Computed values

According to transition-state theory on PBEsol, a single Mo adatom on the Ru(0001) surface alloy with 25 at.% Pb in the outermost layer (remark: not checked against measurements; the adatom is metastable, as it's lower once it enters or rearranges the surface; the added element's arrangement is assumed) has a jump rate per path along the easiest diffusion direction at 25 °C of 1.8e-18 s⁻¹, a jump rate per path along the easiest diffusion direction at 100 °C of 2.2e-12 s⁻¹, a jump rate per path along the easiest diffusion direction at 250 °C of 2e-05 s⁻¹ and a jump rate per path along the easiest diffusion direction at 400 °C of 0.14 s⁻¹. At the transition-state theory on RPBE with r²SCAN+rVV10's prefactor level, a single Ru adatom on Ag(1 ML, pseudomorphic)/W(110) (remark: not checked against measurements; the clean slab's structure differs between functionals; the added element's arrangement is assumed) shows a jump rate per path along the easiest diffusion direction at 25 °C of 2.8e+08 s⁻¹, a jump rate per path along the easiest diffusion direction at 100 °C of 1.7e+09 s⁻¹, a jump rate per path along the easiest diffusion direction at 250 °C of 1.3e+10 s⁻¹ and a jump rate per path along the easiest diffusion direction at 400 °C of 4.2e+10 s⁻¹. At the transition-state theory on RPBE with r²SCAN+rVV10's prefactor level, a single Ru adatom on the Ta(110) surface alloy with 25 at.% Si in the outermost layer (remark: not checked against measurements; a lower route may have been missed; the added element's arrangement is assumed) shows a jump rate per path along the easiest diffusion direction at 25 °C of 2.6e-09 s⁻¹, a jump rate per path along the easiest diffusion direction at 100 °C of 4.8e-05 s⁻¹, a jump rate per path along the easiest diffusion direction at 250 °C of 3.4 s⁻¹ and a jump rate per path along the easiest diffusion direction at 400 °C of 1700 s⁻¹. At the transition-state theory on RPBE with r²SCAN+rVV10's prefactor level, Mo/Mo(211), single adatom (remark: the same calculation in r2SCAN+rVV10 missed its lab check on barriers) shows a jump rate per path along the easiest diffusion direction at 25 °C of 170 s⁻¹, a jump rate per path along the easiest diffusion direction at 100 °C of 20000 s⁻¹, a jump rate per path along the easiest diffusion direction at 250 °C of 4.4e+06 s⁻¹ and a jump rate per path along the easiest diffusion direction at 400 °C of 8.7e+07 s⁻¹. According to transition-state theory on r²SCAN+rVV10 with PBEsol's prefactor, Cu adatom on Co(2 ML)/Cu(111), pseudomorphic (remark: not checked against measurements; the added element's arrangement is assumed; only a scale, as the barrier is under 3 kT) has a jump rate per path along the easiest diffusion direction at 25 °C of 1.1e+11 s⁻¹, a jump rate per path along the easiest diffusion direction at 100 °C of 2e+11 s⁻¹, a jump rate per path along the easiest diffusion direction at 250 °C of 3.9e+11 s⁻¹ and a jump rate per path along the easiest diffusion direction at 400 °C of 5.6e+11 s⁻¹. At the transition-state theory on r²SCAN+rVV10 with rev-vdW-DF2's prefactor level, a lone Cl adatom on Ti-terminated TiN(111) with nothing else adsorbed (remark: this method missed its lab check on barriers; the program warned about an electronic state; the slab's magnetism may be an artefact) shows a jump rate per path along the easiest diffusion direction at 25 °C of 6.2e+06 s⁻¹, a jump rate per path along the easiest diffusion direction at 100 °C of 8.9e+07 s⁻¹, a jump rate per path along the easiest diffusion direction at 250 °C of 1.8e+09 s⁻¹ and a jump rate per path along the easiest diffusion direction at 400 °C of 9.8e+09 s⁻¹. According to transition-state theory on RPBE, a single Ru adatom on Co(0001) under 1.5% of biaxial compression (remark: not checked against measurements) has a jump rate per path along the easiest diffusion direction at 25 °C of 2.6e+10 s⁻¹ and a jump rate per path along the easiest diffusion direction at 100 °C of 6.2e+10 s⁻¹.